| formula | functional | new Re–Cl bond length in the first product [Å] | Mayer bond order (MBO) of the newly formed Re–Cl bond in the first product | q_Hirshfeld(Re) in product 1 [e] | interatomic distance R(Ti-F) of the newly created bond in the second product [Å] | Mayer bond order (MBO) of the newly formed Ti–F bond in the second product | Hirshfeld charge of the titanium atom in the second product [e] |
|---|---|---|---|---|---|---|---|
| gas-phase ligand-exchange reaction ReF6 + TiCl4 → ReClF5 + TiCl3F | ωB97X-D3(BJ) | 2.24 | 1.22 | 0.84 | 1.73 | 1.03 | 0.52 |